{"compound": "Be3MgTe8Zn4", "space_group": "P-4", "method": "r2SCAN with the gap of HSE06, with independent particles", "n_max at 633 nm": 2.80}
{"compound": "HP-bismuth sesquioxide", "method": "r2SCAN with the gap of HSE06, with independent particles", "n_max at 633 nm": 2.62}
{"compound": "GeO3Ti", "space_group": "R-3", "method": "r2SCAN with the gap of HSE06, with independent particles", "n_max at 633 nm": 2.45}
{"compound": "BaLaNb2O3N3", "space_group": "Pmc21", "method": "r2SCAN with the gap of HSE06, with independent particles", "n_max at 633 nm": 2.80}
{"compound": "HfLa4N6Nb2O6Ti", "space_group": "P1", "system": "gap: HSE06, wavelength: 633, height: 127", "method": "r2SCAN with the gap of HSE06, with independent particles", "n_max at 633 nm": 2.89}